crystal; symmetry; system; theory; remark; result
RuNiAl2; P4mm, #99; +1.5% uniaxial strain along [001], other dimensions held; SevenNet-l3i5 (machine-learned potential); -; "energy relative to the unstrained cell 2.092 meV/atom; uniaxial stress, positive in tension 3.366 GPa"
Si3Ge2Sn; P3m1, #156; -1% uniaxial strain along [1-100]; GFN1-xTB (tight binding); -; "energy relative to the unstrained cell 0.749 meV/atom; uniaxial stress, positive in tension -0.889 GPa"
ordered Hf0.5Zr0.5W2; F-43m, #216; +3% biaxial strain in the (001) plane; MACE-MPA-0 (machine-learned potential); -; "energy relative to the unstrained cell 31.80 meV/atom; mean in-plane stress, positive in tension 8.852 GPa"
CaTiB4C4; P4/m; -1% biaxial strain in the (001) plane; PET-OMat-S (machine-learned potential); -; "energy relative to the unstrained cell 4.424 meV/atom; mean in-plane stress, positive in tension -7.685 GPa"
PbZrO3; Amm2, #38; +3% biaxial strain in the (001) plane; MACE-MPA-0 (machine-learned potential); -; "energy relative to the unstrained cell 20.10 meV/atom; mean in-plane stress, positive in tension 6.857 GPa"
Sn2PbSi5; Cmm2, #35; +2% biaxial strain in the (001) plane, other dimensions held; GFN1-xTB (tight binding); -; "energy relative to the unstrained cell 10.05 meV/atom; mean in-plane stress, positive in tension 2.987 GPa"
VCrCl6; -; free-standing 2D crystal, +1% uniaxial strain in its plane, at right angles to a shortest lattice vector, other dimensions held; PBEsol; doubtful: the cells may differ in a second way, such as a distortion that only some of them made, so their differences needn't come from the stated change; "energy relative to the unstrained cell -0.829 meV/atom; uniaxial stress, positive in tension 0.154 N/m"
InP; -; +2% biaxial strain in the (001) plane, other dimensions held; LDA; -; "energy relative to the unstrained cell 9.282 meV/atom; mean in-plane stress, positive in tension 2.859 GPa"
ordered Cd0.8Hg0.2Te; R3m, #160; +0.8% biaxial strain in the (0001) plane; revPBE; -; "energy relative to the unstrained cell 0.733 meV/atom; mean in-plane stress, positive in tension 0.422 GPa"
gray selenium (Se); -; -1% uniaxial strain along [0001]; r2SCAN+rVV10; doubtful: it relaxed to a cell whose proportions differ from the given one's by over 8%; "energy relative to the unstrained cell 0.446 meV/atom; uniaxial stress, positive in tension -0.608 GPa"
ordered InTe0.5Se0.5; Cm, #8; +2.25% shear strain between [001] and [010]; r2SCAN+D3(BJ); -; "energy relative to the unstrained cell 1.118 meV/atom; shear stress 0.483 GPa"
Ta3VO10; Pm, #6; +3.6% biaxial strain in the (001) plane, other dimensions held; PET-OMat-S (machine-learned potential); -; "energy relative to the unstrained cell 34.57 meV/atom; mean in-plane stress, positive in tension 9.512 GPa"
Si3CGe2; P3m1, #156; +0.75% biaxial strain in the (0001) plane; PBEsol; -; "energy relative to the unstrained cell 0.938 meV/atom; mean in-plane stress, positive in tension 1.296 GPa"
MnFeAs; P4/nmm; +0.5% biaxial strain in the (001) plane; PET-OMat-S (machine-learned potential); -; "energy relative to the unstrained cell 0.331 meV/atom; mean in-plane stress, positive in tension 0.779 GPa"
Mn3FeNi4; P4/mmm, #123; +2% biaxial strain in the (001) plane; PET-OMat-S (machine-learned potential); -; "energy relative to the unstrained cell 1.417 meV/atom; mean in-plane stress, positive in tension 0.838 GPa"
Hf2Si3C5; P3m1, #156; +2% biaxial strain in the (11-20) plane; PBEsol; -; "energy relative to the unstrained cell 12.15 meV/atom; mean in-plane stress, positive in tension 7.814 GPa"
SnCdSe2; -; free-standing 2D crystal, +0.75% uniaxial strain along a shortest lattice vector; MACE-MPA-0+D3(BJ) (machine-learned potential); -; "energy relative to the unstrained cell 0.212 meV/atom; uniaxial stress, positive in tension 0.159 N/m"
ZrTiO4; Cmmm; +3.6% biaxial strain in the (001) plane, other dimensions held; LDA; doubtful; energy relative to the unstrained cell 39.18 meV/atom
In3PSb2; I4/mmm, #139; -0.8% uniaxial strain along [100]; SevenNet-0 (machine-learned potential); -; "energy relative to the unstrained cell -0.378 meV/atom; uniaxial stress, positive in tension -0.080 GPa"
ordered Si0.25Ge0.75O2; C2, #5; +1% uniaxial strain along [010]; PET-OMAD-S (machine-learned potential); -; "energy relative to the unstrained cell 0.149 meV/atom; uniaxial stress, positive in tension 0.322 GPa"
W3Re; P2/m, #10; +2% biaxial strain in the (001) plane, other dimensions held; PET-MAD-S 1.6 (machine-learned potential); -; "energy relative to the unstrained cell 20.80 meV/atom; mean in-plane stress, positive in tension 10.31 GPa"
GaAlO3; R-3; +0.8% biaxial strain in the (0001) plane; PBEsol+D3; -; "energy relative to the unstrained cell 1.824 meV/atom; mean in-plane stress, positive in tension 3.961 GPa"
ordered Sn0.3Si0.7; I-4m2, #119; +0.75% uniaxial strain along [001]; PET-OMAD-S (machine-learned potential); -; "energy relative to the unstrained cell 0.220 meV/atom; uniaxial stress, positive in tension 0.434 GPa"
WMo6; Fmmm, #69; +1.5% biaxial strain in the (001) plane; EAM (force field); -; "energy relative to the unstrained cell 9.784 meV/atom; mean in-plane stress, positive in tension 6.476 GPa"
Al5BN6; R3, #146; +1% biaxial strain in the (0001) plane, other dimensions held; PET-OMAD-S (machine-learned potential); -; "energy relative to the unstrained cell 3.316 meV/atom; mean in-plane stress, positive in tension 5.333 GPa"
ScSb3Se4Te2; R3m, #160; -1% biaxial strain in the (0001) plane; LDA; -; "energy relative to the unstrained cell 1.646 meV/atom; mean in-plane stress, positive in tension -0.997 GPa"
orthorhombic perovskite LaMnO3; -; +1.6% biaxial strain in the (001) plane; SevenNet-l3i5 (machine-learned potential); -; "energy relative to the unstrained cell 3.587 meV/atom; mean in-plane stress, positive in tension 2.787 GPa"
Ti3PdSi4; Pm, #6; +2% biaxial strain in the (001) plane; PET-MAD-S 1.6 (machine-learned potential); -; "energy relative to the unstrained cell 7.258 meV/atom; mean in-plane stress, positive in tension 3.781 GPa"
ordered Mg0.75Cd0.25S; P-43m, #215; -4.5% biaxial strain in the (111) plane, other dimensions held; SevenNet-l3i5 (machine-learned potential); -; "energy relative to the unstrained cell 41.05 meV/atom; mean in-plane stress, positive in tension -6.725 GPa"
altaite (PbTe); -; +1% biaxial strain in the (001) plane, other dimensions held; LDA; -; "energy relative to the unstrained cell 2.720 meV/atom; mean in-plane stress, positive in tension 1.327 GPa"
ZrNbO4; R-3m, #166; -2.25% uniaxial strain along [11-20]; PET-OMat-S (machine-learned potential); -; "energy relative to the unstrained cell 4.646 meV/atom; uniaxial stress, positive in tension -6.082 GPa"
Cu3CSe; Pmmm, #47; +0.5% uniaxial strain along [100]; SevenNet-l3i5 (machine-learned potential); -; "energy relative to the unstrained cell 0.116 meV/atom; uniaxial stress, positive in tension 0.520 GPa"